{"compound": "Sc4Pt2AgZn intermetallic", "space_group": "R-3m", "system": "point defect Vac_Zn^0, supercell of 32 atoms", "method": "r2SCAN+SOC", "near-Fermi-level density of states (DOS, window half-width ≈ 0.4 eV) [states/eV per atom]": 0.613}